r2SCAN+rVV10 run on SmSI (0001) with a NaCl (100) overlayer finished: ideal work of separation = 0.184 J/m², minimum interfacial distance = 3.36 Å, dipole-induced potential shift at the interface = 0.188 eV